Calculated properties

Ag-Zn compound AgZn5 (Cmmm, #65)
functional: WC
DOS within ~0.2 eV of EF: 0.285 states/eV per atom

CrPt3Se8 (chromium platinum selenide) (C2/m, #12)
functional: r²SCAN+rVV10
net spin moment: 0.23 Bohr magnetons per atom

C26H16Se2 (P2_1/c, #14)
functional: rVV10
softest optical mode frequency at q = 0 (negative if unstable): 41.39 1/cm

In3AuAl2Sb6 (indium gold aluminum antimonide) (Pmm2, #25), on the lattice of In3GaAl2Sb6
functional: DFT (PBEsol)
DOS within ~0.4 eV of EF: 0.365 states/eV per atom

In2AlGa2P4As (Cm, #8), +2.4% uniaxial strain along [100]
functional: DFT (PBEsol)
V/N: 22.9 Å³ per atom

Mn3N2 (I4/mmm), +3% uniaxial strain along [001]
functional: HSE06 hybrid DFT
remark: not the ground state
computed VBM–CBM gap: 0.00 eV

YTi2Ge4 (Immm), on the lattice of YSc2Ge4
functional: r2SCAN meta-GGA
computed VBM–CBM gap: 0.00 eV

C18H10Cl2O2Te2 (P-1, #2)
functional: DFT-LDA
remark: doubtful: it includes the strain energy of another functional's geometry
enthalpy of formation: -0.07 eV per atom

Na2AlH5 (sodium aluminum hydride) (P4/mmm, #123)
functional: DD-r²SCANH
computed VBM–CBM gap: 4.53 eV

Ta-Al-Co-Ni compound TaAlCo3Ni (R3m, #160)
functional: DFT (PBEsol)
V/N: 11.9 Å³ per atom

C9H5N (P-1, #2), -1.5% biaxial strain in the (001) plane
functional: AK13
orientationally averaged effective hole mass (harmonic average): 8.258 m0

Li3PSe4 (Pmn2_1, #31)
functional: AM05
V/N: 23.6 Å³ per atom

C3S2 (Cmce, #64), +3% shear strain between [100] and [010]
functional: PBE0
computed VBM–CBM gap: 3.55 eV

Fe6AlSnC2 (iron aluminum tin carbide) (P4/mmm, #123), P4/mmm order with 67% unlike pairs
functional: HSE06 hybrid DFT
DOS within ~0.4 eV of EF: 0.276 states/eV per atom
spin polarization near the Fermi level: -31.03 %
largest atomic spin magnetic moment: 2.450 Bohr magnetons

Fe3Co3Pt2 (Fmmm), -1.5% biaxial strain in the (010) plane
functional: DFT (PBEsol)
DOS within ~0.2 eV of EF: 1.017 states/eV per atom
spin polarization near the Fermi level: -41.19 %
largest atomic spin magnetic moment: 2.702 Bohr magnetons
strain energy per atom: 5.140 meV/atom
mean biaxial stress (tension positive): -4.591 GPa

WSBr2I2 (P1)
functional: rev-vdW-DF2
D_calc: 5.143 g/cc
average nearest-neighbour interatomic distance: 2.421 Å
unit-cell parameter a: 6.732 Å
cell parameter along the b axis: 6.821 Å
unit cell dimension c: 9.753 Å
S-site bond length averaged over the 2 nearest neighbours: 2.659 Å